Crystal & System & Theory & Remark & net Hf loading per cycle at T = 400 °C [atoms/nm²] & net N loading per cycle at T = 400 °C [atoms/nm²] \\
\hline
thermal ALD of HfN on Hf/N-terminated HfN(100) from HfCl4, then (CH3)3CNH2 & doses: 10 Pa for 2 s then 100 Pa for 10 s, with 5 s purges & a mean-field microkinetic model on r2SCAN+rVV10//rev-vdW-DF2 (worse than guessing on published processes) & this model missed its lab check; the model lacks some of a nitride's states, so a lack of growth may be false; no growth of HfN; that may be false, as this functional puts deposition too far uphill & 0.00 & 0.00 \\